Computed values

formula; symmetry; system; functional; remark; result
amorphous phase of In-Ga-Zn-O with 2:1:1 cation stoichiometry; -; "In atom (bonded to 5 O; 2.76 Å from the defect) at interstitial H (charge -1; as a hydroxyl; nearest metals Ga at 2.4 Å, In at 2.7 Å, In at 2.7 Å, In at 2.8 Å and In at 2.8 Å)"; HSE06 on r²SCAN geometries; "such values missed their lab check, which had only other elements; a learned potential made the glass; metals trap two of the electrons, and in HSE06 such forms are almost never as stable as charge +1; the sign means little, as η is near 1"; ¹¹⁵In C_Q 103 MHz
Si; Fd-3m; recoiling Si atom, bonded to 4 Si, 144-atom cell at 0 K, kicked along [0.29 0 -1], 44° from pointing at a bonded neighbour, on a line that passes 1.4 Å from the Si atom 4.3 Å ahead, one trajectory after a recoil of 24.8 eV; r2SCAN; not checked against measurements; maximum potential energy along the trajectory relative to the perfect crystal 19.86 eV
reaction 3 IrCl(CO)3(g) + 13/6 Si3H8(g) → Ir3Si5(s) + 3/2 SiCl2(g) + 9 CO(g) + 26/3 H2(g); -; -; ωB97M-V with measured sublimation enthalpies and rev-vdW-DF2's formation energy of the solid; this method missed its lab check; ΔrH(298 K) -3.33 eV
Ir(111), with a quarter layer of O in fcc hollows (2×2); -; C atom (bonded to 2 F, and to Ir of the surface) of intact adsorbed CF2, coverage 0.98 per nm²; PBEsol ΔSCF on r²SCAN+rVV10 geometries; "its lab check passed, but had no case like this; at best metastable, as a reacted form is lower"; C 1s binding energy (referenced to the Fermi level, calibrated to one measured line) 287.71 eV